DFT-PBEsol gives AlGaInP₃ (Imm2) (remark: without LO-TO splitting) a maximum zone-center phonon frequency (no LO-TO splitting) of 426 1/cm. PBEsol+DMFT gives Ir₂WTiY (I4̄m2) a largest long-lived d-shell local moment in the paramagnetic state of 0.078 Bohr magnetons, a maximum equal-time d-shell moment of 1.572 Bohr magnetons and a quasiparticle mass renormalisation of 1.037. DFT-PBEsol predicts that SrAl2Te4 (I422) (remark: without LO-TO splitting) has a maximum zone-center phonon frequency (no LO-TO splitting) of 342 1/cm. DFT (LDA) gives Bi₂SrO₄ (C2/m) (remark: doubtful: it includes the strain energy of another functional's geometry) an E_form of -2.0 eV per atom. MACE-MPA-0 (machine-learned potential) gives InCu₅Te (P4/mmm) a Voigt–Reuss–Hill shear modulus of 25.95 GPa, an E_VRH of 70.77 GPa, an elastic stiffness constant C11 of 106.6 GPa, an elastic stiffness constant C12 of 69.44 GPa, an elastic stiffness constant C13 of 74.91 GPa and an elastic stiffness constant C33 of 135.7 GPa. PET-MAD-S 1.6 (machine-learned potential) gives SrLa2Hg3 (P4/mmm) (remark: without LO-TO splitting) a maximum zone-center phonon frequency (no LO-TO splitting) of 114 1/cm. EAM (force field) gives Au₃AgTa₄Zr₄ (I4mm) (remark: doubtful: it relaxed to a cell whose proportions differ from the given one's by over 8%) a Voigt–Reuss–Hill shear modulus of 39.24 GPa, an E_VRH of 107.7 GPa, a highest Gamma-point phonon wavenumber of the calculated cell of 177.7 1/cm, an alloy formation enthalpy from the P4/nmm parent compounds ZrTaAg and ZrTaAu of -4.585 meV atom⁻¹, a Voigt-Reuss-Hill Poisson ratio ν_VRH of 0.372 and a longitudinal sound speed in the polycrystalline material of 3.924 km/s. vdW-DF3-opt1 gives CsLiCu2Br4 (I222) a me* of 0.52 m0. PBEsol+DMFT gives A15 trichromium silicide a largest long-lived d-shell local moment in the paramagnetic state of 0.098 Bohr magnetons, a maximum equal-time d-shell moment of 1.919 Bohr magnetons and a quasiparticle mass renormalisation of 1.240. DFT (r2SCAN) gives C15 Cr₂Ta (+1.5% biaxial strain in the (111) plane) a D(E) averaged from about 0.2 eV below to about 0.2 eV above EF of 0.864 states/eV per atom, an E(ε) − E(0) of 7.076 meV atom⁻¹ and an avg. in-plane stress (+ = tension) of 5.442 GPa. DFT-PBEsol predicts that GaPtGe (F4̄3m) (on the lattice of CoGaGe) has a D(E) averaged from about 0.2 eV below to about 0.2 eV above EF of 0.288 states/eV per atom and an average vF of 10.08 10⁵ m/s. DFT (r2SCAN) predicts that Rb2NaAgTiSe4 (C222) has a length of lattice vector a of 6.832 Å, a unit-cell parameter b of 13.72 Å, a unit-cell edge length c of 6.075 Å, a density of 3.880 g cm⁻³ and a mean NN distance of 2.751 Å. PET-OMat-S (machine-learned potential) gives diindium sulfide (Cmcm) (-1.5% biaxial strain in the (001) plane) a V/N of 25 Å^3/atom. DFT-PBEsol predicts that Ag2PbO2 (C2/c) has a lowest optical phonon frequency at Γ (imaginary shown as negative) of 38.23 1/cm, an average high-frequency dielectric constant of 8.292 and a zero-frequency electronic refractive index (directional average) of 2.880. TASK gives strontium metasilicate (P2₁2₁2₁) a calculated Eg^dir of 7.608 eV. DFT-PBEsol gives LiCoBr4 (I-4) a bulk elastic modulus of 8 GPa.